Relaxed structures from a DFT study of these cases:
- Ti on Ga's site with added H near the interface of amorphous Al2O3 on β-Ga2O3(-201)
- Ti on Ga's site near the interface of amorphous Al2O3 on β-Ga2O3(-201)

They can include metastable forms and reference structures, such as a clean host or a free molecule. Learned potentials proposed many of the starting structures, and made any amorphous part.

A periodic cell (Al48Ga59HO162Ti, charge +1, net moment 1 μB), relaxed in r2SCAN:
271
Lattice="10.5862 0 0 0.3246 10.5813 0 0 0 25.3893" pbc="T T T"
Al 0.454 9.939 0.023
Ga 5.965 8.68 0.125
Ga 3.672 6.659 0.212
Ga 9.871 2.26 0.341
Ga 7.821 0.143 0.415
Ga 1.68 4.24 0.436
O 3.367 4.859 0.83
O 5.439 6.943 0.795
O 7.593 9.08 1.05
O 0.973 2.68 1.093
O 0.387 5.519 1.078
O 4.758 9.949 1.109
O 9.583 0.471 1.181
O 3.874 1.911 1.238
O 6.196 4.016 1.165
O 8.377 6.135 1.167
O 6.644 1.427 1.273
O 2.606 7.689 1.288
O 10.477 8.493 1.313
O 1.842 10.431 1.313
O 8.805 3.382 1.416
Ga 6.448 5.881 2.021
Ga 4.332 3.758 2.082
Ga 2.071 1.601 2.221
Ga 1.029 7.184 2.234
Ga 8.681 8.023 2.186
Ga 3.206 9.276 2.156
Ga 5.066 0.787 2.411
Ga 7.26 2.892 2.479
Ga 9.373 4.945 2.473
Ga 10.832 10.112 2.622
O 4.932 5.305 3.135
O 2.759 3.205 3.17
O 7.113 7.357 3.169
O 3.311 0.385 3.295
O 5.496 2.515 3.342
O 9.884 6.715 3.262
O 7.658 4.632 3.358
O 2.057 6.037 3.435
O 4.273 8.195 3.431
O 1.48 8.832 3.402
O 0.625 1.071 3.494
O 9.254 9.443 3.466
O 6.438 10.259 3.532
O 8.311 1.766 3.613
O 10.508 3.934 3.578
Ga 3.773 6.496 3.939
Ga 5.976 8.535 4.013
Ga 10.001 2.263 4.134
Ga 1.651 4.358 4.057
Ga 7.786 0.098 4.156
Ga 3.175 0.53 5.138
Ga 9.742 6.887 5.125
Ga 5.369 2.632 5.192
Ga 7.553 4.762 5.198
Ga 1.362 8.964 5.231
O 9.248 5.218 5.739
O 4.865 0.955 5.758
O 7.055 3.086 5.771
O 0.831 7.296 5.756
O 3.04 9.451 5.762
O 4.219 3.845 5.925
O 1.484 4.502 5.929
O 6.403 5.963 5.933
O 3.657 6.617 5.863
O 8.59 8.06 5.949
O 5.835 8.717 5.916
O 7.664 0.257 6.004
O 2.053 1.727 5.96
O 9.858 2.396 5.989
O 10.776 10.169 5.984
Ga 2.667 3.272 6.947
Ga 4.852 5.373 6.914
Ga 7.051 7.481 6.945
Ga 4.08 8.342 6.899
Ga 0.481 1.154 6.957
Ga 8.091 2.02 7.008
Ga 10.283 4.149 6.974
Ga 1.888 6.243 6.95
Ga 9.21 9.597 6.976
Ga 6.229 10.473 6.994
O 9.3 0.777 8
O 6.531 1.435 8.021
O 0.915 2.915 7.985
O 8.736 3.557 8.016
O 3.109 5.039 7.97
O 0.343 5.665 8.006
O 5.284 7.111 7.958
O 2.524 7.798 7.972
O 7.425 9.228 8.005
O 4.653 9.867 8.05
O 1.51 0.101 8.205
O 3.723 2.239 8.197
O 5.888 4.34 8.228
O 8.069 6.421 8.227
O 10.232 8.528 8.22
Ga 3.195 0.586 8.728
Ga 1.338 8.992 8.715
Ga 5.41 2.659 8.796
Ga 7.593 4.741 8.804
Ga 9.768 6.844 8.796
H 4.042 8.94 9.602
Ga 0.779 3.053 9.839
Ga 2.968 5.135 9.825
Ga 5.337 7.093 9.796
Ga 9.198 0.917 9.852
Ga 7.349 9.377 9.866
O 0.309 1.364 10.398
O 2.49 3.457 10.39
O 6.918 7.678 10.443
O 4.141 8.46 10.45
O 9.045 9.814 10.418
O 4.65 5.568 10.468
O 5.872 0.001 10.638
O 3.135 0.627 10.606
O 8.042 2.12 10.622
O 10.197 4.232 10.621
O 1.79 6.281 10.635
O 1.295 9.117 10.591
O 5.297 2.772 10.663
O 7.467 4.891 10.674
O 9.678 6.998 10.667
Ga 1.363 0.306 11.612
Ga 6.512 1.543 11.653
Ga 3.532 2.435 11.657
Ga 8.671 3.646 11.665
Ga 5.715 4.511 11.729
Ga 0.244 5.734 11.681
Ga 7.919 6.619 11.737
Ti 2.406 7.848 11.686
Ga 10.064 8.739 11.668
Ga 4.681 10.095 11.732
O 1.996 1.82 12.626
O 10.733 10.274 12.616
O 4.745 1.195 12.732
O 6.942 3.292 12.744
O 4.138 3.954 12.676
O 6.335 6.062 12.703
O 8.532 8.175 12.682
O 2.947 9.658 12.654
O 7.539 0.443 12.835
O 9.728 2.568 12.827
O 1.314 4.676 12.849
O 9.125 5.405 12.776
O 0.664 7.519 12.79
O 5.692 8.89 12.807
O 3.511 6.83 12.917
Ga 9.24 0.889 13.36
Ga 0.829 3.002 13.403
Ga 7.371 9.356 13.429
Ga 2.978 5.136 13.474
Ga 5.198 7.259 13.5
Al 2.804 9.758 14.435
Al 4.677 1.227 14.55
Al 6.899 3.389 14.553
Al 9.146 5.5 14.61
Al 0.559 7.65 14.615
O 4.468 10.158 14.928
O 6.309 1.767 14.999
O 1.306 0.272 15.131
O 8.559 3.877 15.072
O 0.197 5.977 15.112
O 2.173 8.251 15.139
O 9.093 0.983 15.188
O 0.749 2.937 15.226
O 5.678 4.545 15.212
O 2.896 5.073 15.274
O 8.015 6.685 15.312
O 5.336 7.378 15.328
O 7.262 9.497 15.26
O 3.53 2.327 15.36
O 9.987 8.766 15.401
Al 6.445 6.081 15.948
Al 1.859 1.731 16.023
Al 7.311 0.687 16.127
Al 4.073 3.91 16.113
Al 9.647 2.746 16.224
Al 5.567 9.066 16.179
Al 10.499 10.365 16.186
Al 8.466 8.301 16.443
Al 1.362 5.163 16.455
Al 2.345 8.322 16.961
O 5.642 0.143 17.056
O 0.116 1.388 17.124
O 7.976 2.27 17.058
O 10.479 4.185 17.191
O 8.724 10.207 17.24
O 1.506 6.796 17.333
O 6.749 8.081 17.341
O 3.953 9.061 17.251
O 2.652 4.176 17.43
O 6.947 5.246 17.405
O 1.049 9.476 17.443
O 2.611 1.046 17.552
O 5.098 3.521 17.668
O 9.316 7.191 17.705
Al 4.096 0.15 17.927
Al 6.981 3.403 18.103
Al 1.082 0.439 18.296
Al 8.227 5.936 18.38
Al 3.811 4.112 18.732
Al 0.335 7.417 18.699
Al 7.792 0.529 18.835
Al 10.223 4.095 18.927
O 8.471 4.243 18.997
Al 6.624 8.26 19.122
O 6.624 1.907 19.168
O 10.705 5.741 19.557
O 2.098 7.898 19.62
O 4.37 0.438 19.673
O 4.173 5.559 19.663
O 7.484 6.799 19.727
O 4.918 8.335 19.712
O 7.542 9.624 19.711
O 9.147 0.682 19.894
O 0.472 2.86 19.856
O 10.298 8.581 19.924
O 1.17 0.164 19.961
O 3.488 2.93 20.003
Al 3.603 7.171 20.119
Al 5.216 2.06 20.285
Al 1.942 3.059 20.826
Al 4.41 9.707 20.802
Al 10.53 1.267 20.91
Al 1.228 9.097 20.855
Al 9.056 9.596 20.874
O 5.815 3.714 20.97
Al 5.029 5.293 21.342
Al 0.327 5.814 21.308
Al 7.986 6.489 21.403
O 1.664 4.651 21.672
O 9.242 5.233 21.843
O 4.084 6.856 21.805
O 2.91 9.417 21.772
O 8.642 8.027 21.93
O 10.598 10.233 21.927
O 5.395 1.469 21.983
O 1.57 1.815 21.96
O 0.904 7.319 22.002
O 6.405 6.234 22.081
O 5.54 9.309 22.091
O 9.494 2.206 22.241
O 8.14 10.544 22.321
Al 6.156 0.062 22.752
Al 5.606 3.131 22.765
O 4.288 4.402 22.768
Al 5.479 7.635 22.831
Al 8.89 3.731 22.9
Al 9.255 0.642 23.216
Al 2.647 4.752 23.173
O 7.191 3.703 23.495
Al 3.097 9.403 23.562
Al 1.734 1.712 23.683
Al 0.973 7.365 23.736
Al 8.62 8.287 23.678
O 6.913 7.956 24.001
O 3.05 0.524 24.107
O 2.058 3.4 24.156
O 2.184 6.123 24.222
O 9.86 7.037 24.244
O 4.261 8.149 24.196
O 1.519 8.946 24.267
O 0.231 1.024 24.364
O 5.268 2.417 24.413
O 9.749 4.138 24.419
O 9.403 9.725 24.409
O 6.197 10.494 24.51
O 8.251 1.67 24.683
Al 4.484 0.972 25.143
Al 6.817 2.883 25.146
Al 9.572 5.655 25.298

A periodic cell (Al48Ga59HO162Ti, charge +1, net moment 1 μB), relaxed in r2SCAN:
271
Lattice="10.5862 0 0 0.3246 10.5813 0 0 0 25.3893" pbc="T T T"
Al 0.461 9.936 0.022
Ga 5.972 8.678 0.123
Ga 3.68 6.658 0.206
Ga 9.882 2.257 0.34
Ga 7.83 0.139 0.414
Ga 1.691 4.237 0.435
O 3.377 4.857 0.828
O 5.447 6.941 0.792
O 7.601 9.076 1.046
O 0.985 2.677 1.094
O 0.394 5.514 1.075
O 4.766 9.95 1.103
O 9.592 0.468 1.182
O 3.885 1.911 1.238
O 6.21 4.015 1.16
O 8.385 6.128 1.163
O 6.655 1.426 1.271
O 2.615 7.686 1.286
O 10.487 8.489 1.308
O 1.851 10.43 1.311
O 8.821 3.378 1.418
Ga 6.462 5.879 2.011
Ga 4.345 3.757 2.077
Ga 2.083 1.6 2.223
Ga 1.038 7.181 2.229
Ga 8.693 8.019 2.18
Ga 3.215 9.276 2.152
Ga 5.077 0.786 2.408
Ga 7.277 2.89 2.474
Ga 9.389 4.939 2.47
Ga 10.845 10.109 2.62
O 4.946 5.303 3.131
O 2.776 3.202 3.173
O 7.127 7.349 3.163
O 3.323 0.385 3.293
O 5.513 2.52 3.335
O 9.894 6.71 3.255
O 7.674 4.628 3.36
O 2.065 6.03 3.424
O 4.288 8.196 3.415
O 1.492 8.829 3.399
O 0.638 1.068 3.493
O 9.268 9.438 3.463
O 6.457 10.256 3.519
O 8.322 1.77 3.621
O 10.522 3.929 3.58
Ga 3.78 6.5 3.913
Ga 5.992 8.532 4.001
Ga 7.802 0.094 4.148
Ga 10.017 2.258 4.14
Ga 1.664 4.352 4.057
Ga 3.195 0.527 5.14
Ga 9.754 6.886 5.117
Ga 5.392 2.635 5.182
Ga 7.579 4.759 5.197
Ga 1.377 8.965 5.23
O 4.893 0.957 5.728
O 9.272 5.215 5.739
O 0.845 7.292 5.738
O 3.06 9.444 5.75
O 7.063 3.098 5.795
O 3.666 6.612 5.838
O 1.504 4.489 5.928
O 5.866 8.703 5.893
O 7.69 0.258 5.996
O 2.07 1.718 5.965
O 9.878 2.391 5.995
O 4.248 3.829 5.954
O 6.428 5.943 5.962
O 8.612 8.054 5.95
O 10.795 10.17 5.986
Ga 4.842 5.398 6.869
Ga 1.897 6.242 6.923
Ga 4.098 8.361 6.909
Ga 0.511 1.136 6.982
Ga 8.126 2.012 6.996
Ga 2.688 3.245 6.965
Ga 10.306 4.143 6.972
Ga 7.067 7.487 6.952
Ga 9.238 9.588 6.984
Ga 6.26 10.472 6.96
O 5.279 7.124 7.946
O 9.324 0.777 8.007
O 6.565 1.44 8.007
O 0.925 2.905 7.993
O 8.74 3.56 8.013
O 3.114 5.027 7.953
O 0.369 5.656 8.011
O 2.539 7.774 7.958
O 7.462 9.229 7.99
O 4.726 9.879 7.988
O 1.552 0.071 8.214
O 3.739 2.193 8.212
O 8.091 6.417 8.222
O 10.273 8.522 8.218
O 5.841 4.381 8.351
Ga 3.249 0.504 8.761
Ga 5.423 2.602 8.805
Ga 7.629 4.749 8.819
Ga 9.79 6.847 8.792
Ga 1.383 8.969 8.753
H 5.18 5.057 9.446
Ga 2.855 5.16 9.784
Ga 5.173 7.383 9.777
Ga 9.193 0.921 9.861
Ga 0.77 3.045 9.851
Ga 7.355 9.389 9.851
O 4.702 5.558 10.235
O 0.302 1.364 10.41
O 2.483 3.477 10.38
O 6.859 7.701 10.4
O 9.039 9.821 10.418
O 5.865 0.017 10.606
O 3.127 0.667 10.62
O 8.034 2.126 10.636
O 10.195 4.244 10.624
O 1.776 6.318 10.64
O 4.029 8.488 10.611
O 1.238 9.122 10.615
O 5.309 2.798 10.665
O 7.452 4.888 10.683
O 9.649 6.996 10.658
Ga 1.354 0.311 11.636
Ga 3.529 2.426 11.645
Ga 6.495 1.524 11.663
Ga 8.677 3.653 11.677
Ga 0.222 5.765 11.708
Ga 7.882 6.644 11.695
Ti 2.435 7.892 11.691
Ga 10.063 8.747 11.671
Ga 4.651 10.031 11.655
Ga 5.752 4.485 11.8
O 1.989 1.844 12.629
O 4.117 4 12.619
O 10.716 10.284 12.634
O 4.745 1.202 12.716
O 6.291 6.09 12.658
O 8.506 8.18 12.657
O 2.913 9.691 12.68
O 7.532 0.447 12.842
O 9.723 2.576 12.839
O 6.946 3.292 12.776
O 1.299 4.686 12.85
O 9.095 5.41 12.773
O 0.627 7.51 12.797
O 5.687 8.92 12.833
O 3.491 6.827 12.939
Ga 9.23 0.898 13.37
Ga 0.822 3.013 13.413
Ga 7.367 9.361 13.437
Ga 2.958 5.146 13.483
Ga 5.174 7.29 13.494
Al 4.669 1.22 14.529
Al 2.79 9.766 14.451
Al 6.904 3.376 14.587
Al 9.135 5.503 14.606
Al 0.546 7.65 14.615
O 4.456 10.162 14.944
O 6.297 1.756 15.007
O 1.292 0.279 15.146
O 8.561 3.88 15.082
O 0.186 5.976 15.117
O 2.159 8.254 15.145
O 9.085 0.989 15.198
O 0.746 2.946 15.237
O 5.673 4.541 15.21
O 2.888 5.064 15.28
O 8.004 6.686 15.308
O 5.327 7.379 15.326
O 7.261 9.496 15.27
O 3.526 2.326 15.351
O 9.977 8.768 15.405
Al 6.435 6.085 15.947
Al 1.857 1.737 16.028
Al 7.301 0.682 16.136
Al 4.067 3.904 16.114
Al 9.642 2.747 16.233
Al 5.558 9.065 16.181
Al 10.494 10.367 16.19
Al 8.458 8.302 16.443
Al 1.351 5.156 16.459
Al 2.337 8.318 16.965
O 5.641 0.134 17.071
O 0.107 1.391 17.135
O 7.962 2.276 17.056
O 10.471 4.186 17.2
O 8.718 10.209 17.249
O 1.499 6.79 17.337
O 6.742 8.074 17.342
O 3.945 9.056 17.257
O 2.644 4.167 17.433
O 6.94 5.244 17.402
O 1.042 9.474 17.447
O 2.607 1.047 17.554
O 5.093 3.518 17.669
O 9.309 7.19 17.705
Al 4.09 0.146 17.93
Al 6.974 3.402 18.108
Al 1.078 0.438 18.296
Al 8.219 5.934 18.377
Al 3.805 4.108 18.732
Al 0.328 7.414 18.698
Al 7.785 0.523 18.841
Al 10.214 4.094 18.934
O 8.462 4.243 19.001
Al 6.62 8.257 19.122
O 6.621 1.903 19.171
O 10.699 5.74 19.56
O 2.096 7.896 19.621
O 4.365 0.436 19.676
O 4.17 5.556 19.663
O 7.48 6.795 19.728
O 4.916 8.332 19.714
O 7.538 9.618 19.717
O 9.142 0.678 19.899
O 0.466 2.859 19.862
O 10.296 8.578 19.925
O 1.167 0.163 19.962
O 3.485 2.928 20.005
Al 3.601 7.168 20.119
Al 5.212 2.056 20.286
Al 1.939 3.056 20.827
Al 4.408 9.703 20.803
Al 10.528 1.264 20.91
Al 1.228 9.094 20.855
Al 9.055 9.591 20.875
O 5.813 3.711 20.969
Al 5.028 5.29 21.341
Al 0.327 5.813 21.31
Al 7.986 6.484 21.402
O 1.663 4.649 21.672
O 9.242 5.229 21.844
O 4.084 6.852 21.805
O 2.91 9.414 21.772
O 8.644 8.021 21.93
O 10.599 10.229 21.929
O 5.397 1.466 21.983
O 1.572 1.811 21.96
O 0.906 7.317 22.003
O 6.406 6.229 22.081
O 5.538 9.307 22.093
O 9.496 2.201 22.241
O 8.142 10.538 22.324
Al 6.158 0.059 22.75
Al 5.608 3.129 22.764
O 4.29 4.4 22.769
Al 5.481 7.631 22.83
Al 8.893 3.727 22.899
Al 9.258 0.638 23.216
Al 2.649 4.75 23.171
O 7.194 3.698 23.493
Al 3.102 9.399 23.56
Al 1.74 1.709 23.682
Al 0.977 7.362 23.736
Al 8.624 8.284 23.677
O 6.916 7.953 23.998
O 3.055 0.52 24.106
O 2.063 3.397 24.155
O 2.188 6.12 24.221
O 9.864 7.033 24.243
O 4.264 8.144 24.195
O 1.524 8.943 24.267
O 0.237 1.021 24.364
O 5.272 2.413 24.412
O 9.754 4.131 24.417
O 9.409 9.721 24.41
O 6.204 10.492 24.509
O 8.258 1.667 24.682
Al 4.49 0.967 25.142
Al 6.823 2.877 25.142
Al 9.579 5.649 25.294

A periodic cell (Al48Ga59HO162Ti, charge +2), relaxed in HSE06:
271
Lattice="10.5862 0 0 0.3246 10.5813 0 0 0 25.3893" pbc="T T T"
Al 0.48 9.929 0.014
Ga 5.992 8.684 0.114
Ga 3.69 6.659 0.206
Ga 9.888 2.248 0.348
Ga 7.841 0.147 0.415
Ga 1.698 4.232 0.431
O 3.382 4.859 0.805
O 5.462 6.944 0.763
O 7.62 9.08 1.026
O 0.996 2.667 1.069
O 0.417 5.519 1.056
O 8.416 6.139 1.145
O 4.779 9.957 1.096
O 9.605 0.465 1.162
O 3.894 1.91 1.235
O 6.214 4.019 1.158
O 6.666 1.437 1.256
O 2.627 7.69 1.279
O 10.501 8.491 1.299
O 1.859 10.425 1.306
O 8.819 3.379 1.4
Ga 6.459 5.886 2.002
Ga 4.346 3.764 2.069
Ga 3.227 9.278 2.144
Ga 2.085 1.601 2.22
Ga 1.05 7.186 2.224
Ga 8.703 8.022 2.17
Ga 5.077 0.794 2.407
Ga 7.277 2.9 2.472
Ga 9.386 4.947 2.452
Ga 10.853 10.108 2.611
O 2.767 3.216 3.148
O 4.941 5.314 3.11
O 7.125 7.36 3.136
O 9.902 6.714 3.249
O 3.323 0.385 3.289
O 5.513 2.521 3.329
O 7.678 4.637 3.349
O 2.074 6.037 3.429
O 4.29 8.193 3.418
O 1.492 8.832 3.396
O 9.267 9.45 3.442
O 0.631 1.077 3.474
O 6.458 10.258 3.511
O 8.327 1.77 3.602
O 10.521 3.935 3.564
Ga 3.787 6.498 3.933
Ga 1.66 4.361 4.048
Ga 5.994 8.535 3.992
Ga 7.802 0.101 4.137
Ga 10.014 2.266 4.129
Ga 3.201 0.509 5.138
Ga 9.767 6.876 5.111
Ga 5.391 2.632 5.179
Ga 7.576 4.759 5.19
Ga 1.388 8.948 5.225
O 4.891 0.955 5.726
O 9.27 5.212 5.734
O 0.851 7.283 5.748
O 7.076 3.084 5.757
O 3.063 9.431 5.758
O 1.506 4.482 5.926
O 3.677 6.596 5.859
O 5.868 8.696 5.891
O 7.692 0.249 5.986
O 2.076 1.697 5.972
O 9.881 2.386 5.986
O 4.242 3.818 5.953
O 6.43 5.943 5.957
O 8.625 8.041 5.953
O 10.81 10.149 5.997
Ga 2.686 3.237 6.95
Ga 4.866 5.367 6.914
Ga 1.908 6.226 6.932
Ga 7.066 7.482 6.934
Ga 4.106 8.341 6.916
Ga 0.505 1.134 6.962
Ga 8.112 2.021 6.994
Ga 10.299 4.14 6.969
Ga 9.233 9.586 6.962
Ga 6.257 10.471 6.957
O 9.316 0.775 7.993
O 6.551 1.433 8.001
O 0.922 2.903 7.985
O 8.74 3.566 8.009
O 3.112 5.018 7.974
O 0.364 5.656 8.012
O 5.277 7.116 7.967
O 2.535 7.769 7.965
O 7.454 9.223 7.982
O 4.717 9.873 7.989
O 1.535 0.079 8.232
O 3.715 2.196 8.233
O 5.884 4.324 8.235
O 8.075 6.43 8.238
O 10.253 8.529 8.233
Ga 3.243 0.501 8.742
Ga 1.372 8.97 8.706
Ga 5.411 2.635 8.771
Ga 7.582 4.752 8.782
Ga 9.778 6.843 8.768
Ga 9.188 0.906 9.835
Ga 0.775 3.039 9.828
Ga 3.015 5.096 9.812
Ga 5.209 7.206 9.805
Ga 7.336 9.366 9.829
O 0.293 1.358 10.402
O 2.468 3.467 10.419
O 6.849 7.696 10.438
O 9.023 9.809 10.408
O 4.661 5.583 10.453
O 3.112 0.591 10.627
O 8.03 2.099 10.623
O 10.215 4.229 10.642
O 1.284 9.054 10.612
O 6.177 10.556 10.625
O 5.284 2.756 10.652
O 7.475 4.891 10.667
O 1.896 6.331 10.707
O 9.698 6.987 10.659
O 3.992 8.351 10.679
Ga 1.338 0.3 11.615
Ga 6.485 1.522 11.633
Ga 8.651 3.632 11.636
Ti 2.472 7.84 11.61
Ga 10.047 8.74 11.644
Ga 3.526 2.403 11.651
Ga 5.706 4.506 11.693
Ga 0.2 5.737 11.707
Ga 7.88 6.624 11.7
Ga 4.652 10.03 11.665
O 1.976 1.808 12.629
O 10.697 10.28 12.597
O 4.708 1.164 12.722
O 6.918 3.296 12.728
O 4.121 3.951 12.653
O 6.311 6.059 12.69
O 8.515 8.17 12.664
O 2.857 9.589 12.682
O 7.51 0.444 12.834
O 9.693 2.573 12.825
O 9.108 5.428 12.777
O 0.691 7.549 12.784
O 5.663 8.911 12.837
O 1.285 4.686 12.851
O 3.44 6.855 13
Ga 9.21 0.892 13.348
Ga 0.797 2.997 13.37
Ga 7.354 9.358 13.41
Ga 2.96 5.102 13.456
Ga 5.189 7.263 13.465
Al 4.647 1.231 14.532
Al 6.858 3.39 14.528
Al 2.791 9.761 14.454
Al 9.098 5.5 14.601
Al 0.47 7.646 14.592
O 6.276 1.77 14.985
H 2.796 7.416 14.976
O 4.429 10.165 14.951
O 8.516 3.885 15.067
O 10.734 5.993 15.124
O 2.183 8.159 15.094
O 1.267 0.209 15.153
O 9.072 0.973 15.178
O 0.712 2.901 15.191
O 5.625 4.542 15.194
O 3.489 2.339 15.343
O 2.855 5.128 15.268
O 7.954 6.685 15.29
O 5.269 7.385 15.317
O 7.242 9.485 15.25
O 9.973 8.764 15.422
Al 6.384 6.076 15.919
Al 1.818 1.708 15.994
Al 7.289 0.694 16.112
Al 4.032 3.919 16.116
Al 9.623 2.744 16.188
Al 5.527 9.08 16.198
Al 10.474 10.365 16.215
Al 8.384 8.314 16.394
Al 1.337 5.207 16.491
O 5.621 0.161 17.033
O 7.952 2.264 17.03
O 0.082 1.418 17.104
O 10.484 4.191 17.177
O 8.705 10.211 17.226
O 6.712 8.099 17.334
O 3.941 9.101 17.318
O 2.673 4.277 17.442
O 6.846 5.239 17.386
O 1.405 6.856 17.398
O 2.582 1.095 17.545
O 1.035 9.552 17.492
O 5.067 3.482 17.658
O 9.18 7.152 17.661
Al 2.353 8.371 17.665
Al 4.087 0.217 17.922
Al 6.94 3.368 18.068
Al 1.04 0.54 18.316
Al 8.112 5.895 18.361
Al 10.666 7.331 18.634
Al 3.828 4.136 18.743
Al 7.816 0.535 18.827
Al 10.188 4.081 18.907
O 8.433 4.225 18.936
Al 6.669 8.278 19.118
O 6.633 1.895 19.157
O 2.346 8.064 19.484
O 10.647 5.735 19.551
O 4.374 0.466 19.666
O 4.219 5.579 19.67
O 7.488 6.795 19.727
O 5.007 8.36 19.742
O 7.606 9.621 19.697
O 0.474 2.865 19.83
O 9.191 0.68 19.861
O 10.374 8.554 19.879
O 1.198 0.198 19.963
O 3.49 2.954 20.001
Al 3.726 7.197 20.154
Al 5.231 2.071 20.29
Al 1.941 3.068 20.816
Al 1.27 9.138 20.835
Al 4.446 9.737 20.802
Al 10.54 1.278 20.925
Al 9.092 9.599 20.87
O 5.831 3.71 20.966
Al 0.325 5.812 21.304
Al 5.058 5.283 21.363
Al 8.002 6.484 21.406
O 1.668 4.659 21.651
O 9.25 5.224 21.831
O 4.123 6.856 21.823
O 2.94 9.418 21.753
O 0.972 7.326 21.928
O 8.691 8.02 21.898
O 10.617 10.218 21.895
O 5.426 1.465 21.973
O 1.564 1.831 21.953
O 6.429 6.234 22.087
O 5.559 9.327 22.096
O 9.499 2.197 22.231
O 8.17 10.531 22.311
Al 6.188 0.066 22.758
Al 5.621 3.12 22.771
O 4.296 4.387 22.755
Al 5.515 7.651 22.837
Al 8.899 3.722 22.909
Al 9.272 0.643 23.226
Al 2.658 4.752 23.159
O 7.203 3.69 23.491
Al 3.134 9.413 23.553
Al 1.748 1.718 23.679
Al 1.017 7.377 23.681
Al 8.658 8.295 23.653
O 6.952 7.973 23.976
O 3.073 0.535 24.089
O 2.062 3.409 24.139
O 2.218 6.14 24.18
O 9.906 7.037 24.191
O 4.294 8.164 24.184
O 1.549 8.952 24.235
O 0.249 1.019 24.346
O 5.288 2.409 24.409
O 9.762 4.151 24.404
O 9.438 9.721 24.391
O 6.222 10.496 24.507
O 8.276 1.663 24.669
Al 4.505 0.967 25.145
Al 6.834 2.874 25.151
Al 9.613 5.671 25.276
